Simulation summary

HSE06+BSE run on trigonal SrTa₂O₆ (strontium metatantalate) (space group P3̄1m), -1.2% isotropic strain within the (101̄0) plane finished: lowest direct exciton binding energy = 1.103 eV, E_opt (first bright exciton) = 4.964 eV, n(589 nm) with excitonic effects = 2.100
MACE-MPA-0 (machine-learned potential) run on rhombohedral BAl₆N₆Sb (space group R3m) finished: volume = 12 A^3/atom
DFT (LDA) run on monoclinic C₆H₈As₂ (space group P2₁/c) finished: me* = 0.46 m0
SevenNet-0+D3(BJ) (machine-learned potential) run on CdGeCl6 (space group R-3) finished: C44 = 17.44 GPa, ν (Hill average) = 0.284, polycrystalline longitudinal sound velocity = 3.802 km/s, polycrystalline shear wave velocity = 2.089 km/s, Debye characteristic temperature from elastic data = 242.3 K